Computed values

According to r²SCAN+rVV10, the clean InP(110) surface after uptake of 10.9 H atoms/nm² (1.47 nm² slab cell) (remark: a rebuilt layer, which a real surface needn't reach; from a provisional projection) has an average ICOHP of the H-P bonds for added H coordinated to 1 P of -6.54 eV and an avg. H-P bond order from ICOBI, added H on 1 P of 0.96.